DFT results

OH-terminated m-HfO2(-111) (terminal OH: 2.3 nm⁻², bridging OH: 2.3 nm⁻²), surface Hf atom (bonded to 6 O, and to Cl of the adsorbate; 1.8 Å below the adsorbate-free surface's top heavy atom; one of 2 alike) beside the adsorbed product of the step O-H* + ZrCl4 → O-ZrCl3* + HCl, coverage 0.76 per nm²
functional: HSE06 ΔSCF on r2SCAN+rVV10 geometries
remark: its lab check passed, but had no case like this; its calibration, in a metal, may not carry over; the product may have lower forms; less sure for a transition metal in a compound
BE(Hf 4f7/2) relative to E_vac of the surface prior to adsorption (single-line experimental calibration): 21.46 eV